DFT results

| formula | space group | method | result | measured |
|---|---|---|---|---|
| C12H18Mn3N4O18 | P-1 | r2SCAN+U+rVV10 | single-crystal elastic constant C45 10.7 GPa; single-crystal elastic constant C46 -10.3 GPa; single-crystal elastic constant C56 -3.4 GPa | - |
| C12H14CoN4O6 | P-1 | r2SCAN+rVV10 | single-crystal elastic constant C24 2.5 GPa; single-crystal elastic constant C25 -4.0 GPa; single-crystal elastic constant C26 -3.8 GPa; single-crystal elastic constant C34 -0.8 GPa; single-crystal elastic constant C35 -14.1 GPa; single-crystal elastic constant C36 -5.5 GPa | - |
| XeF3 | P21/c | r2SCAN+rVV10 | single-crystal elastic constant C46 2.9 GPa | - |
| orthorhombic CsAuS | Cmcm | r2SCAN+rVV10 | single-crystal elastic constant C11 48.7 GPa; single-crystal elastic constant C12 1.9 GPa; single-crystal elastic constant C13 1.7 GPa; single-crystal elastic constant C22 42.3 GPa; single-crystal elastic constant C23 23.5 GPa; single-crystal elastic constant C33 31.9 GPa | - |
| monoclinic BaCrSe₂F | P2₁/m | r²SCAN | single-crystal elastic constant C46 3.2 GPa | - |
| monoclinic K₃HSe₂O₈ | C2/c | r²SCAN | single-crystal elastic constant C46 3.8 GPa | - |
| orthorhombic Ti₅Rh₆Zn | Immm | r²SCAN | single-crystal elastic constant C11 273 GPa; single-crystal elastic constant C12 176 GPa; single-crystal elastic constant C13 157 GPa; single-crystal elastic constant C22 251 GPa; single-crystal elastic constant C23 171 GPa; single-crystal elastic constant C33 278 GPa | - |
| cubic Na | Im3̄m | r²SCAN | single-crystal elastic constant C11 8.7 GPa; single-crystal elastic constant C12 7.1 GPa; single-crystal elastic constant C44 6.3 GPa | C11 7.3 GPa (cubic, single crystal, 298 K, adiabatic), C12 6.1 GPa (single crystal, 300 K), C44 4.19 GPa (single crystal, 299 K, adiabatic) |
| ScCo2Sn | Fm-3m | r²SCAN | single-crystal elastic constant C11 222 GPa; single-crystal elastic constant C12 78.7 GPa; single-crystal elastic constant C44 99.7 GPa | - |
| tetragonal Ta₃W₂ | I4/mmm | r²SCAN | single-crystal elastic constant C11 352 GPa; single-crystal elastic constant C12 182 GPa; single-crystal elastic constant C13 190 GPa; single-crystal elastic constant C33 345 GPa; single-crystal elastic constant C44 56.6 GPa; single-crystal elastic constant C66 53.5 GPa | - |
| orthorhombic ScZr₂N₃ | Immm | r²SCAN | single-crystal elastic constant C11 468 GPa; single-crystal elastic constant C12 113 GPa; single-crystal elastic constant C13 156 GPa; single-crystal elastic constant C22 524 GPa; single-crystal elastic constant C23 116 GPa; single-crystal elastic constant C33 467 GPa | - |
| cubic BaZn | Pm3̄m | r²SCAN | single-crystal elastic constant C11 40.7 GPa; single-crystal elastic constant C12 14.1 GPa; single-crystal elastic constant C44 17.6 GPa | - |